Computed values

According to GGA-PBEsol, neutral Nb on the Y site (site 1 of 2) in Y₂TaNbO₈ in C2 (24 atoms/cell) has a total spin magnetic moment of the cell of 2 μB and a maximum atom-resolved spin moment of 0.785 μB. At the PBE+D3(BJ) level, neutral interstitial Li in ordered LiCl₀.₅Br₀.₅ in P4/mmm (32 atoms/cell) shows a total spin magnetic moment of the cell of 0.998 μB and a maximum atom-resolved spin moment of 0.074 μB. According to r2SCAN meta-GGA, a Sn-for-Sb substitution in LiZnSb in F4̄3m (1 in every 8 substituted) (remark: doubtful) has a total spin magnetic moment of the cell of 0.407 μB and a maximum atom-resolved spin moment of 0.064 μB. According to GGA-PBEsol, a P-for-O substitution (6-fold site) in A-La₂O₃ (+1.5% biaxial strain in the (0001) plane, 1/18 doping) has a total spin magnetic moment of the cell of 1 μB. According to GGA-PBEsol, a neutral O vacancy (site 6 of 6) in LuAgV4O12 in P-1 (36-atom cell) has a total spin magnetic moment of the cell of 2 μB. At the revPBE level, a Co-for-Ti substitution (site 3 of 3) in Ti₃NiO₆ in R3 (1 in every 12 substituted) shows a total spin magnetic moment of the cell of 5 μB and a maximum atom-resolved spin moment of 2.084 μB. At the GGA-PBEsol level, an Al-for-C substitution in SiCO₄ in P2₁ (1 in every 4 substituted) shows a total spin magnetic moment of the cell of 1 μB and a maximum atom-resolved spin moment of 0.150 μB. According to r2SCAN meta-GGA, a neutral Nb vacancy in Li₂TaNbO₆ in R3 (40 atoms/cell) has a total spin magnetic moment of the cell of 5 μB and a maximum atom-resolved spin moment of 0.959 μB. According to GGA-PBE, a neutral As vacancy (site 2 of 3) in In₄GaP₂As₃ in Cm (30 atoms/cell) (remark: doubtful) has a total spin magnetic moment of the cell of 0.000 μB and a maximum atom-resolved spin moment of 0.000 μB. According to AM05, a N-for-O substitution (site 3 of 3) in Ta₂O₅ in Cmmm (x_N = 5%) has a total spin magnetic moment of the cell of 1 μB and a maximum atom-resolved spin moment of 0.449 μB. According to GGA-PBE, Ge substituting for As in GaAlAsP in I212121 (1 in 8) (remark: doubtful) has a total spin magnetic moment of the cell of 0.184 μB and a maximum atom-resolved spin moment of 0.030 μB. At the DFT-LDA level, a B-for-C substitution in CsCNS in Pnma (x_B = 25%) shows a total spin magnetic moment of the cell of 1 μB and a maximum atom-resolved spin moment of 0.585 μB. According to DFT-LDA, Cl substituting for S (5-fold site) in Sr2SnS4 in Ama2 (12.5% Cl) (remark: doubtful) has a total spin magnetic moment of the cell of 0.001 μB and a maximum atom-resolved spin moment of 0.000 μB. At the GGA-PBE level, Al substituting for Si (site 2 of 3) in Ge3Si3N8 in Pm (1 in 6) (remark: doubtful) shows a total spin magnetic moment of the cell of 0.499 μB and a maximum atom-resolved spin moment of 0.205 μB. According to HSE06 hybrid DFT, a neutral Ti vacancy in a sheet of Zr₂TiSe₆ (36 atoms/cell) (remark: doubtful) has a total spin magnetic moment of the cell of 0.000 μB. At the mBJ level, neutral interstitial F in ZrGeO₄ in P4/nbm (24 atoms/cell) shows a total spin magnetic moment of the cell of 1 μB and a maximum atom-resolved spin moment of 0.096 μB. According to GGA-PBE, a neutral O vacancy (next to 6 Mg) in Mg6CdFeO8 in P4/mmm (32-atom cell) has a total spin magnetic moment of the cell of 7.998 μB and a maximum atom-resolved spin moment of 3.528 μB. According to rSCAN, a neutral Si vacancy in willemite-II Si3N4 in I-43d (28-atom cell) has a total spin magnetic moment of the cell of 4 μB and a maximum atom-resolved spin moment of 0.268 μB. At the r2SCAN meta-GGA level, a neutral Si vacancy (site 1 of 2) in ordered Ge₀.₂₅Si₀.₇₅O₂ in P2/m (48 atoms/cell) (remark: doubtful: the moment doesn't fit the electron count, so bands are partly filled on this k-mesh) shows a total spin magnetic moment of the cell of 3.776 μB and a maximum atom-resolved spin moment of 0.419 μB. According to r2SCAN meta-GGA, a neutral Fe vacancy in rhombohedral FeF3 in R-3c (32-atom cell) (remark: not the ground state; doubtful) has a total spin magnetic moment of the cell of 32 μB and a maximum atom-resolved spin moment of 4.329 μB. At the r2SCAN+D3(BJ) level, a neutral Te vacancy (next to 1 Hf and 5 Te) in HfTe₅ in Cmcm (36 atoms/cell) (remark: doubtful) shows a total spin magnetic moment of the cell of 0.333 μB and a maximum atom-resolved spin moment of 0.067 μB. According to GGA-PBE, a neutral As vacancy (next to 3 Al and 1 In) in InGaAlAs₃ in P3m1 (24 atoms/cell) (remark: doubtful: the moment doesn't fit the electron count, so bands are partly filled on this k-mesh) has a total spin magnetic moment of the cell of 0.751 μB and a maximum atom-resolved spin moment of 0.041 μB. According to LAK, a Fe-for-Co substitution in half-Heusler HfCoBi (1 in every 8 substituted) has a total spin magnetic moment of the cell of 1 μB and a maximum atom-resolved spin moment of 1.860 μB. At the GGA-PBEsol level, a Pb-for-Ag substitution in RbAgO in I4/mmm (1 in every 12 substituted) (remark: doubtful: the moment doesn't fit the electron count, so bands are partly filled on this k-mesh) shows a total spin magnetic moment of the cell of 0.754 μB and a maximum atom-resolved spin moment of 0.144 μB.